Computed values

* ordered LaScHf0.5Zr0.5Pt2 (space group C222), +2.25% [100]/[001] shear strain: AM05 density of states N(E) averaged over approximately EF ± 0.2 eV 0.851 states/eV per atom
* In2AlAs2Sb (space group P-3m1), -1% biaxial strain in the (0001) plane: hybrid DFT (HSE06) density of states N(E) averaged over approximately EF ± 0.2 eV 0.357 states/eV per atom